The band of the O-H stretch of weakly hydrogen-bonded OH bonded to Si (one mode per cell) at the reacting site before the step O-SiMe3* + SiH2(NEt2)2 → O-SiH2(NEt2)* + SiMe3(NEt2) (earlier: SiMe3(NMe2) binds at O-H and loses NMe2 as HNMe2) on α-cristobalite SiO2(101) surface with 4.9 single silanol groups per nm² (1.6 nm² cell) was studied in PBEsol, where its mean length of the stretching bonds equals 0.985 Å.